Computed values

Ti4Si3C (Pm-3m)
functional: HSE06
remark: doubtful: the cell and its end members may not have kept one structure
mixing enthalpy with respect to Fm-3m TiC and Fm-3m TiSi: 312.4 meV atom⁻¹